Calculated properties

* LiCuGa2Se4 (space group I-42m), +0.5% uniaxial strain along [100]: hybrid DFT (HSE06) lowest zone-center optical phonon frequency (negative if imaginary) 72.12 cm⁻¹
* monoclinic ordered Ag2ZrSe1.5S1.5 (space group Cm): DFT (r2SCAN) (remark: doubtful) average ε_∞ 8.560, isotropically averaged refractive index n(λ → ∞) 2.926